Simulation summary

- Sn3Si4C5Ge2 (Cm): r²SCAN DOS within ~0.4 eV of EF 0.161 states/eV per atom
- Co3NiSi8 (cobalt nickel silicide) (R-3m), under 10 GPa: PW91 DOS within ~0.4 eV of EF 0.256 states/eV per atom
- Nb4O5S5 (P-1): r²SCAN (remark: doubtful) DOS within ~0.4 eV of EF 0.221 states/eV per atom
- orthorhombic perovskite SRO: PBE+D2 DOS within ~0.4 eV of EF 0.850 states/eV per atom
- W3MoSi8 (C2/m), at 4 GPa: GGA-PBE DOS within ~0.4 eV of EF 0.131 states/eV per atom
- intermetallic AuCuAl4 (Cccm): GGA-PBEsol DOS within ~0.4 eV of EF 0.351 states/eV per atom
- ordered SnW0.5Mo0.5Se4 (Imm2): r²SCAN+rVV10 DOS within ~0.4 eV of EF 0.189 states/eV per atom
- HfZr5N6 (hafnium zirconium nitride) (C2/m), (100) plane strained biaxially by -1%: GGA-PBE DOS within ~0.4 eV of EF 0.297 states/eV per atom
- ordered Ba0.5Sr0.5RuO3 (Pmma), Pmma atomic arrangement with 67% mixed pairs: r²SCAN (remark: doubtful) DOS within ~0.4 eV of EF 0.811 states/eV per atom
- Ti2TaVO8 (Pmm2), +1.5% shear strain between [100] and [001]: GGA-PBE DOS within ~0.4 eV of EF 0.263 states/eV per atom, spin polarization P close to the Fermi level 47.98 %, max. atomic spin moment ms 1.504 μB
- ordered NbMoS0.5Se3.5 (P3m1), (0001) biaxial strain, ε∥ = +1%, ε⊥ = 0: GFN1-xTB (tight binding) DOS within ~0.4 eV of EF 0.516 states/eV per atom, E_strain 1.701 meV/atom, mean in-plane stress σ∥ (positive = tensile) 1.357 GPa
- NbWHf2O8 (niobium tungsten hafnium oxide) (Immm): GGA-PBE DOS within ~0.4 eV of EF 0.520 states/eV per atom
- ordered Sn1.5Ge0.5C (Cmc21): GGA-PBEsol DOS within ~0.4 eV of EF 0.278 states/eV per atom
- Hf3Ta2Se8Te2 (P3m1), under 1.5 GPa: GGA-PBE DOS within ~0.4 eV of EF 0.370 states/eV per atom
- Tl6Sb5Bi (P-4m2), -3% [100] uniaxial strain, lateral dimensions fixed: GGA-PBE DOS within ~0.4 eV of EF 0.208 states/eV per atom, E_strain 5.014 meV/atom, tension-positive uniaxial stress -1.388 GPa
- W3ReSe2Te6 (Pm): LDA DOS within ~0.4 eV of EF 0.348 states/eV per atom
- HfMo2N3 (hafnium molybdenum nitride) (P-6m2), (10-10) plane strained biaxially by +3%: GGA-PBEsol DOS within ~0.4 eV of EF 0.437 states/eV per atom
- Hf2NbCr2C5 (hafnium niobium chromium carbide) (R3m), alternating spin-up and spin-down (10-10) planes: r²SCAN DOS within ~0.4 eV of EF 0.321 states/eV per atom, max. atomic spin moment ms 2.052 μB
- ZrTaAlC (zirconium tantalum aluminum carbide) (P-3m1): LDA DOS within ~0.4 eV of EF 0.355 states/eV per atom
- Mo3ZrNb2N6 (molybdenum zirconium niobium nitride) (P3m1): GGA-PBEsol DOS within ~0.4 eV of EF 0.552 states/eV per atom
- Nb2TiVO8 (niobium titanium vanadium oxide) (Pmmm), (001) plane strained biaxially by -1.5%: GGA-PBEsol DOS within ~0.4 eV of EF 0.484 states/eV per atom, spin polarization P close to the Fermi level 43.08 %, max. atomic spin moment ms 1.273 μB, E_strain 8.971 meV/atom, mean in-plane stress σ∥ (positive = tensile) -8.691 GPa
- RhIr2NbO8 (rhodium iridium niobium oxide) (Imm2): LAK DOS within ~0.4 eV of EF 0.327 states/eV per atom
- Mo3VSe8 (Pmm2), +4.5% shear strain between [001] and [010]: r²SCAN+D3(BJ) DOS within ~0.4 eV of EF 0.266 states/eV per atom, E_strain 1.793 meV/atom, shear stress σs 0.554 GPa
- manganese (P4132): GGA-PBE DOS within ~0.4 eV of EF 1.544 states/eV per atom